Computed values

## trigonal Zr₅Te₆ in #164, Sn_Zr center (site 4 of 4), sublattice concentration 1/15
PBEsol results
density of states within about 0.4 eV of the Fermi level: 0.590 states/eV per atom

## monoclinic La₃Ni₇Cu₂ in #12
r2SCAN results
density of states within about 0.4 eV of the Fermi level: 0.643 states/eV per atom

## rhombohedral CoCu₆ in #166, Ag_Cu center (site 1 of 3), dopant: Ag, 4.17%
r2SCAN results
density of states within about 0.4 eV of the Fermi level: 0.389 states/eV per atom
spin polarisation near the Fermi level: -29.15 %
net spin moment of the cell: 7.259 μB
largest spin moment on one atom: 1.890 μB

## hcp Al in #194, Pt_Al center, sublattice concentration 1/36
MGGAC results
remark: doubtful
density of states within about 0.4 eV of the Fermi level: 0.342 states/eV per atom

## La8Bi3Te4Se in R-3m, neutral La vacancy (next to 3 Bi and 3 Te), 32-atom cell
HSE06 results
density of states within about 0.4 eV of the Fermi level: 0.375 states/eV per atom

## YbFe2 in P63/mmc, Co substituting for Fe (site 1 of 2), 4.17% Co
PBEsol+SOC results
remark: 4f moments left out
density of states within about 0.4 eV of the Fermi level: 1.219 states/eV per atom
net spin moment of the cell: 40.67 μB
largest spin moment on one atom: 1.839 μB
largest orbital moment on one atom, in size: 0.070 μB

## TaTi2C2Si in P-3m1, neutral N interstitial, 48-atom cell
WC results
density of states within about 0.4 eV of the Fermi level: 0.285 states/eV per atom

## orthorhombic Hf₂Ag₇Au in #38
HSE06 results
density of states within about 0.4 eV of the Fermi level: 0.462 states/eV per atom
energy of mixing from HfAu4 and HfAg4 in the I4/mmm structure: 17.54 meV/atom

## rhombohedral Fe₆MnCo₂ in #148
LDA results
density of states within about 0.4 eV of the Fermi level: 1.230 states/eV per atom
spin polarisation near the Fermi level: 7.53 %
largest spin moment on one atom: 2.175 μB

## trigonal V₆NiP in #143
vdW-DF2 results
density of states within about 0.4 eV of the Fermi level: 1.144 states/eV per atom

## La5Pd2Ga in Fmmm, neutral Ga interstitial, 32-atom cell
MS0 results
density of states within about 0.4 eV of the Fermi level: 0.953 states/eV per atom

## monoclinic Hf₂TaSn₂Se₁₀ in #12
rVV10 results
density of states within about 0.4 eV of the Fermi level: 0.285 states/eV per atom
shear modulus (Hill average): 19.34 GPa
Young's modulus (Hill average): 48.86 GPa
Poisson's ratio (Hill average): 0.263

## Ag2AlTe3 in Cc
r2SCAN results
density of states within about 0.4 eV of the Fermi level: 0.451 states/eV per atom

## tetragonal TiNbMoAl₅ in #123, Al_Mo⁰ center, supercell size: 32 atoms
HSE06 results
density of states within about 0.4 eV of the Fermi level: 0.343 states/eV per atom

## hexagonal CaNi₃Al₂ in #191, Zr_Ca center, sublattice concentration 1/6
r2SCAN+rVV10 results
density of states within about 0.4 eV of the Fermi level: 0.458 states/eV per atom

## tetragonal GdTi₇C₈ in #123, dopants on mutually distant sites
HSE06 results
density of states within about 0.4 eV of the Fermi level: 0.157 states/eV per atom
spin polarisation near the Fermi level: -1.01 %
net spin moment of the cell: 14.01 μB
largest spin moment on one atom: 6.867 μB

## tetragonal Ca₂Rh₃CuSb₄ in #115, Hᵢ⁰ center, supercell size: 30 atoms
r2SCAN results
density of states within about 0.4 eV of the Fermi level: 0.482 states/eV per atom

## tetragonal Mg₂NbRh₄In in #123, Al_In center, sublattice concentration 1/4
HSE06 results
density of states within about 0.4 eV of the Fermi level: 0.216 states/eV per atom

## monoclinic In₆AlP₃As₄ in #8, v_In⁰ center (site 4 of 6), supercell size: 42 atoms
BEEF-vdW results
remark: doubtful: the cells may differ in a second way, such as a distortion that only some of them made, so their differences needn't come from the stated change
density of states within about 0.4 eV of the Fermi level: 0.448 states/eV per atom

## tetragonal YRu₂Ga₂B in #123, v_Ga⁰ center, supercell size: 24 atoms
WC results
density of states within about 0.4 eV of the Fermi level: 0.457 states/eV per atom

## tetragonal Pd₇ZnAs₂Te₂ in #139, Te_As⁰ center, supercell size: 24 atoms
HSE12 results
density of states within about 0.4 eV of the Fermi level: 0.279 states/eV per atom

## orthorhombic CoB in #63
r2SCAN results
density of states within about 0.4 eV of the Fermi level: 0.400 states/eV per atom

## tetragonal MnCoGa₂ in #123, v_Ga⁰ center, supercell size: 32 atoms
r2SCAN results
remark: doubtful
density of states within about 0.4 eV of the Fermi level: 0.601 states/eV per atom
spin polarisation near the Fermi level: -11.52 %
net spin moment of the cell: 21.73 μB
largest spin moment on one atom: 3.503 μB

## tetragonal Ca₃La₅ in #123, v_Ca⁰ center (next to 12 Ca), supercell size: 32 atoms
PBEsol results
density of states within about 0.4 eV of the Fermi level: 1.517 states/eV per atom